When interstitial Co in HfN (space group Fm-3m) is calculated with PBEsol on r2SCAN geometries (remark: not checked against measurements; it pushes an atom of N off its site), the solution energy (against bulk Co) is 6.54 eV.